Calculated properties

cluster of 4 Pd atoms on the clean Ta termination of θ-TaN(0001), lowest-energy structure found, unreacted with the surface by RPBE (remark: the same calculation in r2SCAN+rVV10 missed its lab check; a larger cell may hold a lower, longer shape; this method wrongly makes the bulk metal magnetic) → energy per atom relative to the bulk metal -1.21 eV